Computed values

magnesium tantalum oxide MgTa7O12 [R3] | DFT-PBEsol | shear modulus: 65 GPa | Young's modulus: 170 GPa
NiAs-type nickel monotelluride | r2SCAN+rVV10 | shear modulus: 36 GPa | Young's modulus: 98 GPa